First-principles data

With r²SCAN with semicore states, we obtain for an O atom (bonded to 2 In and 1 Zn at 1.94 to 2.09 Å) in low-density a-InGaZnO4 model with ρ = 4.75 g·cm⁻³ (defect-free, melt-quenched sample 5) (remark: such values missed their lab check; a learned potential made the glass) a quadrupole coupling C_Q of ¹⁷O of 4.08 MHz.